Calculated properties

According to r2SCAN+rVV10, Ag2AuNpCl8 in P-1 has a nearest-neighbour Au–Cl distance of 2.37 Å, a nearest-neighbour Ag–Cl distance of 2.54 Å and a nearest-neighbour Np–Cl distance of 2.58 Å.
According to DFT (r2SCAN), Ca5Au6In in Immm has a nearest-neighbour Ca–Au distance of 3.04 Å and a nearest-neighbour Au–In distance of 3.10 Å.